amorphous SiO2 surface at a coverage of 4.1 OH per nm², C atom (in a molecule with no bond to the surface; bonded to 3 H and C; one of 6 alike) of intact adsorbed SiH2(NHtBu)2, coverage 0.69 × 10¹⁴ cm⁻² / HSE06 ΔSCF on r2SCAN+rVV10 geometries (remark: its lab check passed, but had no case like this; one small patch, and a learned potential made the glass; the surface is metastable, as it has a lower form) / EB(C 1s) (adsorbate-free surface E_vac = 0, calibrated to one experimental line): 289.89 eV
gaseous tetrahydrofuran (THF), C atom (bonded to 2 H and 2 C; one of 2 alike), single molecule in vacuum / RPBE ΔSCF on r2SCAN+rVV10 geometries / C 1s binding energy (referenced to the vacuum level, calibrated to one measured line): 290.78 eV / XPS chemical shift of C 1s vs. C bonded to 4 H in CH4(g): -0.06 eV
hydroxylated monoclinic HfO2(-111), with 2.3 terminal OH and 2.3 bridging OH per nm², C atom (bonded to H, N and 2 C; one of 2 alike) of intact adsorbed SiH3(NiPr2), coverage 0.76 per nm² / HSE06 ΔSCF on r2SCAN+rVV10 geometries (remark: its lab check passed, but had no case like this) / EB(C 1s) (adsorbate-free surface E_vac = 0, calibrated to one experimental line): 290.62 eV
adsorbate-free Mo (110) facet, C atom (bonded to 2 H and 2 C) of intact adsorbed butanal, coverage 0.89 × 10¹⁴ cm⁻² / r2SCAN ΔSCF on r2SCAN+rVV10 geometries (remark: its lab check passed, but had no case like this) / C 1s core-level binding energy (CLBE, Fermi-level reference, aligned to one measured peak): 285.05 eV